Simulation summary

Crystal; Case; Method; Remark; Solution energy Es per dissolved atom at the energetically preferred site, from O2 gas (spin S = 1) [eV]
an extra O atom in amorphous Pd80Si20; in one cell, at the most stable site, with nearby atoms Si 1.66, Pd 2.23, Pd 2.27, Pd 2.44 Å away, without zero-point energy; PBEsol on rescaled r²SCAN geometries; "not checked against measurements; a learned potential made the glass"; -0.71